First-principles data

Task: estimate the r²SCAN result for LuRhF7 (P21).
Answer: electrons per atom (filled shells, Lu 5d) 0.9, band centre from the valence band top (filled shells, Lu 5d) -4.26 eV, electrons per atom (filled shells, Lu 4f) 14, band centre from the valence band top (filled shells, Lu 4f) -1.89 eV, electrons per atom (filled shells, Rh 4d) 6.6 and band centre from the valence band top (filled shells, Rh 4d) -3.25 eV

Q: What does r²SCAN give for Ge4 La5 (Pnma)?
A: The electrons per atom (filled shells, Ge 4p) is 3.0 and the band centre from the Fermi level (filled shells, Ge 4p) is -1.70 eV.